Formula; Space group; Case; Method; Remark; Result
Sn2Te3; Pnma; nanosheet, 2-layer slab; HSE12; -; theoretical band gap 0.00 eV
K3H2F; Immm; (100) surface plane, 5.8 Å thin film; DFT-r2SCAN; -; surface energy 0.39 J m⁻²
Sb5Se5S2; C2/m; -; DFT-PBEsol; -; bulk elastic modulus 36 GPa
Zr5Te4; I4/m; -; AM05; -; density of states within about 0.4 eV of the Fermi energy 0.682 states/eV per atom
Cd2HgS2Se; Imm2; -; DFT-r2SCAN; -; theoretical band gap 0.65 eV
Cu7Zn2; P-62m; neutral vacant Cu site (11-fold site), 27-atom supercell, Zn-rich conditions; SevenNet-l3i5 (machine-learned potential); -; defect formation energy 0.88 eV
CdHgS2; Pna21; Au substituting for Hg, 1 in 8; DFT-r2SCAN; -; "cell length a 7.173 Å; cell length b 8.335 Å; c-axis lattice parameter 6.814 Å; doped-site bond distance d_avg, averaged over the 4 nearest neighbours 2.482 Å; change in average atomic volume -0.999 %"
SrNiF4; Cmc2_1; (010) surface plane, 14.3 Å thin film; HISS; not the ground state; theoretical band gap 6.99 eV
TaSn3S6Se2; Pm; nanosheet, 1-layer; DFT-r2SCAN; -; density of states within about 0.2 eV of the Fermi energy 0.144 states/eV per atom
Ba2SnTeS6; Pmn21; -; DFT-HSE06; -; threshold energy for strong absorption (10 per micrometer) 2.045 eV
InAlS2; C2/m; -; rev-vdW-DF2; -; theoretical band gap 0.00 eV
La5Cu4Zn; P4/mmm; (101) surface, 14.1 Å film; DFT-r2SCAN; -; work function 3.25 eV
In5P4As; I-4; -; DFT-HSE06; -; theoretical band gap 1.17 eV
Cs2Sr2AsSb; P4mm; neutral Cs vacancy (14-fold site), 24-atom cell; DFT-PBEsol; doubtful: the moment doesn't fit the electron count, so bands are partly filled on this k-mesh; "net spin magnetization integrated over the cell 0.748 Bohr magnetons; largest single-site spin moment (m_max) 0.079 Bohr magnetons"
Ta4Ir4Al7Pb; Fmm2; close pair; HSEsol; doubtful: it includes the strain energy of another functional's geometry; pair interaction energy (negative = attractive) -0.195 eV
Cu4ZrS4; I-42m; -; DFT (LDA); -; conduction-band effective mass 0.55 m_e
Sc6Sb2P; P-62m; -; DFT-r2SCAN; -; density of states within about 0.4 eV of the Fermi energy 1.062 states/eV per atom
W3Cr; Fm-3m; (110) surface plane, 4.4 Å thin film; SevenNet-l3i5 (machine-learned potential); -; surface energy 3.52 J m⁻²
Ti6NbMoC4; R3m; neutral vacant Ti site (site 1 of 2), 24-atom host supercell; DFT-PBEsol; -; density of states within about 0.4 eV of the Fermi energy 0.648 states/eV per atom
CsRbNa2Se2; P4mm; neutral Na on the Rb site, supercell size: 24 atoms, reference: pure elements; AM05; doubtful: it includes the strain energy of another functional's geometry; defect formation energy 0.58 eV
YB2C; Pbam; (010) surface, 13.6 Å film; MS-PBEl; -; density of states within about 0.2 eV of the Fermi energy 0.231 states/eV per atom
In3Ga2P2Sb3; R3m; (11-20) surface plane, 4.3 Å thin film; HISS+SOC; -; theoretical band gap 2.06 eV
NbReS4; P-1; -; r²SCAN+rVV10+SOC; -; density of states within about 0.4 eV of the Fermi energy 0.304 states/eV per atom
ZrTi3N4; I4/mmm; B at the N position (next to 4 Ti and 2 Zr), substituted fraction x = 1/16; MS1; doubtful: it includes the strain energy of another functional's geometry; substitution energy 2.40 eV
Sc6PtCu5; Cmmm; -; DFT-PBEsol; without LO-TO splitting; highest optical phonon frequency at Γ 266 1/cm
Ba3HfTiMnO9; P3m1; -; DFT-HSE06; doubtful: it includes the strain energy of another functional's geometry; formation energy referenced to the P-3m1 phases of Ba3Hf2MnO9 and Ba3Ti2MnO9 -0.062 meV/atom
MoFePtNi; I-4m2; (100) surface, 3.6 Å film; DFT-r2SCAN; doubtful; "density of states within about 0.2 eV of the Fermi energy 0.725 states/eV per atom; spin polarization near the Fermi level -15.29 %; largest single-site spin moment (m_max) 3.256 Bohr magnetons"
Ti2Al5; P-1; -; DFT-r2SCAN; -; density of states within about 0.4 eV of the Fermi energy 0.551 states/eV per atom
Ga7NP2As4; P1; Sn substituting for As (site 4 of 4), 1 in 8; DFT-PBEsol; -; theoretical highest occupied to lowest unoccupied eigenvalue gap 0.000 eV
Mn2Fe3Ni3; P4mm; Cu at the Ni position (next to 4 Fe, 4 Mn and 4 Ni), substituted fraction x = 1/12; DFT-r2SCAN; doubtful; substitution energy 0.32 eV
Zr3Se; I-4; -; r²SCAN+D3(BJ); -; average volume per atom 20.4 Å3/atom
K2PtBr4; P4/mmm; S at the Br position, substituted fraction x = 1/16; r²SCAN+D3(BJ); doubtful: the result may have an error that comes from the set-up or the analysis; largest single-site spin moment (m_max) 0.385 Bohr magnetons